Calculated properties

perovskite CaNbO3, temperature: 1600 by PET-MAD, by heating in classical dynamics => temperature of its mean structure's first change of symmetry in dynamics under a universal potential 1450 K
Pt2Ge3 in Pnma, no. 62, temperature: 1200 by PET-MAD, by heating in classical dynamics => temperature of its mean structure's first change of symmetry in dynamics under a universal potential 112 K
MgAuGa in P-62m, no. 189, temperature: 800 by PET-MAD, by heating in classical dynamics => temperature of its mean structure's first change of symmetry in dynamics under a universal potential 75 K